{"compound": "BaPdO3", "space_group": "P63cm", "system": "(11-20) surface", "method": "r2SCAN meta-GGA", "IP [eV]": 3.99}
{"compound": "Ti5NbSb2", "space_group": "P-4m2", "method": "r2SCAN+rVV10", "modulus of rigidity (G) [GPa]": 65, "elastic modulus (E) [GPa]": 167}
{"compound": "η-Zr4Pd2O", "method": "GGA-PBEsol", "total magnetic moment per atom [μ_B/atom]": 0.00}
{"compound": "Mn3FeNi6", "space_group": "Cm", "method": "r2SCAN meta-GGA", "atomic volume [A^3/atom]": 11.4}
{"compound": "MgFe2PtO6", "space_group": "R3", "system": "double counting: following, bands: pbesol, kelvin: 600, wavelength: 633", "method": "PBEsol+DMFT at 600 K with no U on the anions, paramagnetic, at long wavelengths", "zero-frequency electronic refractive index n(0) within DMFT": 2.36}
{"compound": "CaHf3Pt3CuSn3Sb", "space_group": "R3m", "method": "r2SCAN meta-GGA", "total magnetic moment per atom [μ_B/atom]": 0.00}
{"compound": "RbLaSiO4", "space_group": "P212121", "system": "temperature: 300, mass of: Rb, mass: 204.4", "method": "Boltzmann equation in PET-MAD, on a structure that the potential relaxed and DFT didn't, with Rb's mass set to 204.4", "direction-averaged lattice thermal conductivity κ_lat at 300 K from the phonon BTE with a machine learning potential and one element's atomic mass altered [W/m-K]": 1.99, "maximum directional κ_lat at T = 300 K from the phonon BTE with an ML potential and an artificial mass for one element [W/m-K]": 2.38, "lattice thermal conductivity along the least conductive direction at 300 K (BTE, machine-learned potential, atomic mass of one element changed) [W/m-K]": 1.65, "κ_L,max/κ_L,min at 300 K with the mass of one element altered (MLIP, BTE)": 1.44, "directionally averaged lattice thermal conductivity of the isotopically pure crystal at 300 K from the Boltzmann transport equation using a machine-learned interatomic potential, with a modified mass for one element [W/m-K]": 2.00, "mean frequency-normalised phonon broadening at 300 K from Boltzmann transport using an ML force field with one element's atomic mass artificially changed [%]": 1.96}
{"compound": "Cu3In", "space_group": "Pm-3m", "method": "r2SCAN+rVV10", "bulk modulus [GPa]": 135}
{"compound": "RhIrSe3", "space_group": "P2_1/c", "method": "HSE06 hybrid DFT", "calculated minimum direct band gap [eV]": 0.72}
{"compound": "CuBeO2", "space_group": "P4_2/mmc", "system": "temperature: 300", "method": "r2SCAN+U", "r2SCAN+U BTE 4ph share of heat-carrying phonon scattering at T = 300 K [%]": 3.7, "mean free path at which the normalized cumulative κ_ph reaches 0.5 at 300 K in r²SCAN+U BTE calculations [nm]": 66.5}
{"compound": "InRhS3", "space_group": "I4_1/amd", "system": "(103) surface plane", "method": "r2SCAN meta-GGA", "specific surface energy [J m⁻²]": 0.69}
{"compound": "GdAlSiO", "space_group": "R-3m", "method": "HSE06 hybrid DFT", "calculated minimum direct band gap [eV]": 0.31}